Simulation summary

amorphous-phase InGaZnO₄, O atom (bonded to 2 Ga and 2 Zn; 3.48 Å from the defect) at an O vacancy holding one H (charge +1; as H on metal; the missing O was bonded to 2 In, 1 Ga and 1 Zn; nearest metals Ga at 2.0 Å, In at 2.3 Å, Zn at 2.3 Å, In at 2.4 Å and Zn at 3.3 Å) | HSE06 on r2SCAN geometries (remark: such values missed their lab check; a learned potential made the glass) | ¹⁷O quadrupolar coupling constant C_Q 4.51 MHz